Computed values

| formula | symmetry | functional | result |
|---|---|---|---|
| monoclinic C4H4N6Te5 | P2_1/c, #14 | HSE06+D3 | mass per unit volume 3.435 g/cc; mean nearest-neighbour distance 1.517 Å; lattice parameter a 9.366 Å; cell parameter along the b axis 15.85 Å; lattice parameter c 11.82 Å; lattice angle β of the conventional cell 121.4 ° |
| trigonal FeAu2In2 | P-3m1, #164 | DFT (r2SCAN) | mass per unit volume 11.15 g/cc; mean nearest-neighbour distance 2.774 Å; lattice parameter a 4.519 Å; lattice parameter c 5.724 Å; average distance from the Fe site to its 6 nearest neighbors 2.790 Å |
| trigonal Hf2TiNb3C2 | P3m1, #156 | DFT-PBEsol | mass per unit volume 9.464 g/cc; mean nearest-neighbour distance 2.390 Å; lattice parameter a 3.088 Å; lattice parameter c 15.04 Å; average distance from the Nb site to its 3 nearest neighbors 2.175 Å |
| trigonal Ru5Ni2Ge4 | P3m1, #156 | DFT (r2SCAN) | mass per unit volume 9.924 g/cc; mean nearest-neighbour distance 2.478 Å; lattice parameter a 4.096 Å; lattice parameter c 10.52 Å; mean first-shell distance at the Ru site 2.692 Å |